Computed values

Q: What does transition-state theory on optB88-vdW//r2SCAN+rVV10 give for the reaction Zr(NMe2)4 → C8H23N4Zr* + H* (by C-H scission; Zr(NMe2)4 = tetrakis(dimethylamido)zirconium) at a full inhibitor layer of aniline (bound by aniline → C6H6N* + ½ H2; 2.7 per nm²), less one molecule per cell, on pristine W(110) (1.48 nm² cell, gas at 10 Pa) (remark: not checked against measurements; its electronic state is in doubt; with estimated vibrations)?
A: The Arrhenius activation energy of the reaction from the adsorbed state at 250 °C is 0.52 eV and the log10 of the forward rate constant from the adsorbed state (s⁻¹) at 250 °C is 3.0.